Computed values

Q: What does PBEsol give for PbN3Br (space group P21/m, no. 11) (keeping the PbN3Cl lattice)?
A: The 50th-percentile optical transition energy is 4.989 eV.

Task: estimate the v2-sregTM result for aluminum tetraoxycarbide (Al4CO4) (space group Cmc21, no. 36) (under uniaxial strain of -0.5% in the [100] direction).
Answer: 50th-percentile optical transition energy 9.119 eV

Q: What does PBEsol give for Cs5AuO2Se (space group P4/mmm, no. 123) (keeping the Cs5AuO2Te lattice)?
A: The 50th-percentile optical transition energy is 5.690 eV.

Q: What does PBEsol give for Sr3ZnO4 (space group Amm2, no. 38)?
A: The 50th-percentile optical transition energy is 7.122 eV.

Q: What does PBEsol give for LaYbH2O4 (space group Pm) (-0.8% biaxial strain in the (100) plane) (remark: 4f levels left out)?
A: The 50th-percentile optical transition energy is 9.507 eV, the E_strain is 0.955 meV per atom and the average in-plane normal stress (+ tensile, − compressive) is -1.477 GPa.

Task: estimate the mBJ result for ScGeIO6 (space group P312) (on the lattice of ScPbIO6).
Answer: 50th-percentile optical transition energy 7.615 eV

Task: estimate the Hartree-Fock result for Bi3SbSe2Te4 (space group Pm, no. 6).
Answer: 50th-percentile optical transition energy 7.059 eV

Q: What does GAM give for sulphur dioxide (SO2) (space group P42/mbc, no. 135)?
A: The 50th-percentile optical transition energy is 8.342 eV.

Task: estimate the r2SCAN result for LaScOS2 (space group P4/nmm, no. 129) (keeping the LaScOSe2 lattice).
Answer: 50th-percentile optical transition energy 5.451 eV

Task: estimate the r2SCAN result for ordered Hf2Pt2Al0.5In0.5Sb (space group I-4, no. 82).
Answer: 50th-percentile optical transition energy 3.518 eV

Task: estimate the PBEsol result for Cu2HfSSe2 (space group C2/m, no. 12).
Answer: 50th-percentile optical transition energy 3.436 eV

Q: What does LAK give for α-PbO2-type stannic oxide (under uniaxial strain of -1.2% in the [001] direction)?
A: The 50th-percentile optical transition energy is 10.28 eV.

Q: What does MN12-L give for rhombohedral silver bismuth selenide (under 3 GPa)?
A: The 50th-percentile optical transition energy is 2.669 eV.

Task: estimate the r2SCAN result for Cs5AuO2Te (space group P4/mmm) (+0.75% uniaxial strain along [001]).
Answer: 50th-percentile optical transition energy 6.071 eV, E_strain 0.206 meV per atom and stress along the uniaxial loading direction (positive for tension) 0.250 GPa

Q: What does rev-vdW-DF2 give for pentaborane(9) (B5H9) (space group I4mm, no. 107)?
A: The 50th-percentile optical transition energy is 9.373 eV.

Task: estimate the r2SCAN result for chalcopyrite copper gallium selenide (biaxial ε∥ = +1.6%, (110) plane).
Answer: 50th-percentile optical transition energy 4.042 eV, E_strain 4.466 meV per atom and average in-plane normal stress (+ tensile, − compressive) 2.058 GPa

Task: estimate the r2SCAN result for niobium(V) oxide (Nb2O5) (space group Pnma, no. 62).
Answer: 50th-percentile optical transition energy 7.255 eV

Task: estimate the mBEEF result for Al3BNP3 (space group Cm, no. 8) (biaxial ε∥ = +2%, (010) plane).
Answer: 50th-percentile optical transition energy 5.434 eV

Q: What does r2SCAN give for BiSc3O6 (space group R-3) (on the lattice of YSc3O6)?
A: The 50th-percentile optical transition energy is 7.418 eV.

Task: estimate the SCAN result for ScBiO4 (space group Cmmm, no. 65) (biaxial ε∥ = +1%, (010) plane).
Answer: 50th-percentile optical transition energy 6.213 eV, E_strain 3.290 meV per atom and average in-plane normal stress (+ tensile, − compressive) 4.503 GPa

Q: What does SOGGA give for CaCu2GeSe4 (space group I-4, no. 82)?
A: The 50th-percentile optical transition energy is 2.888 eV.

Q: What does PBEsol give for HgWF6 (space group R-3, no. 148)?
A: The 50th-percentile optical transition energy is 6.051 eV.

Task: estimate the PBEsol result for PbMg2Cl6 (space group P-31m, no. 162) (+3.38% shear deformation between [1-100] and [11-20]).
Answer: 50th-percentile optical transition energy 8.488 eV, E_strain 1.418 meV per atom and shearing stress 0.547 GPa

Task: estimate the r2SCAN result for thortveitite-type scandium pyrogermanate (under 12 GPa).
Answer: 50th-percentile optical transition energy 9.803 eV